First-principles data

a single adatom of Mo on the Cu(111) substrate capped with one pseudomorphic Ir layer was studied in PBEsol (remark: the same calculation in r2SCAN+rVV10 missed its lab check on metal adatoms; the added element's arrangement is assumed), where its adatom binding energy relative to the free atom (negative = bound) equals -5.859 eV.